Computed values

compound  case  theory  remark  result
SiMe3(NHSiMe3) adsorbed on amorphous SiO2 with 4.1 Si-CH3 per nm²  coverage 0.69 per nm², intact  r2SCAN+rVV10  one small patch, and a learned potential made the glass  net Bader charge on the adsorbate 0.01 e; vacuum level shift on adsorption 0.21 eV
Si0.5Ge0.5(100)-(2×1) with Cl-capped dimers (one Cl per dimer atom) and adsorbed MoCl5  coverage 0.82 per nm², intact  r2SCAN+rVV10  one random arrangement of the alloy  net Bader charge on the adsorbate -0.01 e; vacuum level shift on adsorption -0.31 eV; magnitude of the adsorbate's Hirshfeld spin moment 0.99 μB
RuO4 adsorbed on Ru(0001) with a precoverage of 5.9 CO nm⁻²  1.02 nm² cell  rev-vdW-DF2  a pose with a barely broken bond is lower; an adsorbed state may be short-lived; it may split as it lands  net Bader charge on the adsorbate -1.03 e; work function change on adsorption 0.20 eV; highest harmonic wavenumber of the adsorbate 913 cm-1
Cl2/Si(111):CH3, with each top-layer Si bonded to a single CH3  coverage 0.87 per nm², intact  r2SCAN+rVV10  the gap nearly closes, so it's sensitive to the cell and method  net Bader charge on the adsorbate -0.05 e; vacuum level shift on adsorption 0.21 eV